DFT results

Compound; Space group; Case; Functional; Remark; Result
Ti2VO6 (titanium vanadium oxide); P42/mnm; neutral vanadium vacancy, supercell of 36 atoms; DFT-HSE06; doubtful; net magnetic moment of the simulation cell (spin only) 1 μ_B
Ga8N7P; Cm; neutral gallium vacancy (site 3 of 6), supercell of 32 atoms; MS1; doubtful; "net magnetic moment of the simulation cell (spin only) 0.120 μ_B; largest single-site spin moment (m_max) 0.019 μ_B"
benitoite-type BaSi4O9; -; copper at the silicon position (6-fold site), on 1 of 8 sublattice sites; DFT-PBEsol; -; "net magnetic moment of the simulation cell (spin only) 1 μ_B; largest single-site spin moment (m_max) 0.519 μ_B"
chalcopyrite copper gallium diselenide; -; ruthenium at the copper position, on 1 of 10 sublattice sites; N12; -; "net magnetic moment of the simulation cell (spin only) 2.926 μ_B; largest single-site spin moment (m_max) 1.773 μ_B"
InAl4P5; I-4m2; Cd substituting for In, 1 in 5; r2SCAN+D3(BJ)-ATM; doubtful: the moment doesn't fit the electron count, so bands are partly filled on this k-mesh; "net magnetic moment of the simulation cell (spin only) 0.834 μ_B; largest single-site spin moment (m_max) 0.066 μ_B"
Cs2SeS2; Cmc21; arsenic at the sulfur position, on 1 of 12 sublattice sites; DFT-r2SCAN; -; "net magnetic moment of the simulation cell (spin only) 1 μ_B; largest single-site spin moment (m_max) 0.300 μ_B"
SrSiO3; P-1; Na substituting for Sr (site 3 of 3), 1 in 6; r2SCAN+rVV10; -; "net magnetic moment of the simulation cell (spin only) 1 μ_B; largest single-site spin moment (m_max) 0.197 μ_B"
w-aluminum nitride; -; niobium at the aluminum position, on 1 of 24 sublattice sites; r2SCAN+D3(BJ)-ATM; -; net magnetic moment of the simulation cell (spin only) 2 μ_B
AgKSiF6; P312; neutral interstitial oxygen, supercell of 27 atoms; rSCAN; -; "net magnetic moment of the simulation cell (spin only) 2 μ_B; largest single-site spin moment (m_max) 0.951 μ_B"
La2Ni3IrGe4 (lanthanum nickel iridium germanide); P-4m2; cobalt at the nickel position (5-fold site), on 1 of 12 sublattice sites; DFT-PBEsol; doubtful; "net magnetic moment of the simulation cell (spin only) 0.743 μ_B; largest single-site spin moment (m_max) 0.115 μ_B"
Sc-Pd-Ni compound ScPdNi2; P4/mmm; copper at the palladium position, on 1 of 8 sublattice sites; DFT-PBEsol; doubtful; net magnetic moment of the simulation cell (spin only) 2.674 μ_B
cubic BAs; F-43m; Pt substituting for B, 1 in 27; r2SCAN+rVV10; doubtful; "net magnetic moment of the simulation cell (spin only) 0.184 μ_B; largest single-site spin moment (m_max) 0.033 μ_B"
cubic perovskite strontium titanate; -; zirconium at the strontium position, x_Zr = 12.5%; DFT-PBEsol; doubtful: the moment doesn't fit the electron count, so bands are partly filled on this k-mesh; "net magnetic moment of the simulation cell (spin only) 0.667 μ_B; largest single-site spin moment (m_max) 0.281 μ_B"
BiNbO4; P-1; Hf substituting for Nb (site 2 of 2), 1 in 4; r2SCAN+D3(BJ)-ATM; -; "net magnetic moment of the simulation cell (spin only) 1 μ_B; largest single-site spin moment (m_max) 0.180 μ_B"
AlIn5As2Sb4; Pm; hafnium at the indium position (site 1 of 5), on 1 of 10 sublattice sites; HISS; doubtful; "net magnetic moment of the simulation cell (spin only) 0.500 μ_B; largest single-site spin moment (m_max) 0.202 μ_B"
NaIBr2; P63/mmc; tellurium at the bromine position, on 1 of 16 sublattice sites; DFT-r2SCAN; -; "net magnetic moment of the simulation cell (spin only) 1 μ_B; largest single-site spin moment (m_max) 0.329 μ_B"
magnesium orthosilicate (Mg2SiO4); Cmc21; cobalt at the silicon position, on 1 of 10 sublattice sites; DFT-PBEsol; doubtful: the cell isn't fully relaxed; "net magnetic moment of the simulation cell (spin only) 1 μ_B; largest single-site spin moment (m_max) 0.635 μ_B"
ordered Cs0.5Na0.5PbBr3; R3; neutral sodium interstitial, supercell of 30 atoms; DFT-r2SCAN; doubtful: the moment doesn't fit the electron count, so bands are partly filled on this k-mesh; "net magnetic moment of the simulation cell (spin only) 0.778 μ_B; largest single-site spin moment (m_max) 0.105 μ_B"
NaAgF4; Fmmm; Ca substituting for Na, 1 in 4; MVS; -; "net magnetic moment of the simulation cell (spin only) 1 μ_B; largest single-site spin moment (m_max) 0.152 μ_B"
rock-salt lead selenide; -; zirconium at the lead position, on 1 of 16 sublattice sites; r2SCAN+rVV10; doubtful: the moment doesn't fit the electron count, so bands are partly filled on this k-mesh; "net magnetic moment of the simulation cell (spin only) 1 μ_B; largest single-site spin moment (m_max) 0.168 μ_B"
CaOF; C2/m; nitrogen at the oxygen position, x_N = 12.5%; DFT-r2SCAN; -; "net magnetic moment of the simulation cell (spin only) 1 μ_B; largest single-site spin moment (m_max) 0.393 μ_B"
FrTl3I4 (francium thallium iodide); Cmmm; zinc at the thallium position (site 1 of 2), on 1 of 12 sublattice sites; r2SCAN+rVV10; -; "net magnetic moment of the simulation cell (spin only) 1 μ_B; largest single-site spin moment (m_max) 0.513 μ_B"
In4Zn4PO9; R3m; middle dopant pair; r2SCAN+D3(BJ)-ATM; -; "net magnetic moment of the simulation cell (spin only) 2 μ_B; largest single-site spin moment (m_max) 0.386 μ_B"
LiCuIn2Se4 (lithium copper indium selenide); I-42m; neutral indium vacancy, supercell of 32 atoms; DFT-PBEsol; doubtful; "net magnetic moment of the simulation cell (spin only) 0.132 μ_B; largest single-site spin moment (m_max) 0.014 μ_B"
Gd3Cu3Sb4 (gadolinium copper antimonide); I-43d; neutral copper vacancy, supercell of 40 atoms; DFT-r2SCAN; doubtful; "net magnetic moment of the simulation cell (spin only) 83.75 μ_B; largest single-site spin moment (m_max) 7.064 μ_B"
ZnCr2GeO6; R3; Sn substituting for Ge, 1 in 4; DFT-r2SCAN; -; "net magnetic moment of the simulation cell (spin only) 24 μ_B; largest single-site spin moment (m_max) 2.601 μ_B"
silica (SiO2); C2/m; magnesium at the silicon position (site 1 of 2), on 1 of 12 sublattice sites; DFT-r2SCAN; -; "net magnetic moment of the simulation cell (spin only) 2 μ_B; largest single-site spin moment (m_max) 0.346 μ_B"
KYRuH6 (potassium yttrium ruthenium hydride); F-43m; barium at the potassium position, on 1 of 8 sublattice sites; MS-B86bl; doubtful: the moment doesn't fit the electron count, so bands are partly filled on this k-mesh; "net magnetic moment of the simulation cell (spin only) 0.777 μ_B; largest single-site spin moment (m_max) 0.046 μ_B"
Y2CuCo3Ge4 (yttrium copper cobalt germanide); P-4m2; neutral interstitial boron, supercell of 30 atoms; DFT-PBEsol; doubtful; net magnetic moment of the simulation cell (spin only) 1.119 μ_B
LuLiC2O6; R-3; lead at the lutetium position, on 1 of 4 sublattice sites; optB88-vdW; -; "net magnetic moment of the simulation cell (spin only) 0.992 μ_B; largest single-site spin moment (m_max) 0.189 μ_B"
MnGa2Se4; I-4; Ge substituting for Ga (site 2 of 2), 10% Ge; DFT-r2SCAN; -; "net magnetic moment of the simulation cell (spin only) 24 μ_B; largest single-site spin moment (m_max) 4.435 μ_B"
AlIn6P2As5; Cm; neutral aluminum on the phosphorus site (next to 4 In), supercell of 42 atoms; PBEsol+D3; doubtful: the moment doesn't fit the electron count, so bands are partly filled on this k-mesh; "net magnetic moment of the simulation cell (spin only) 0.986 μ_B; largest single-site spin moment (m_max) 0.248 μ_B"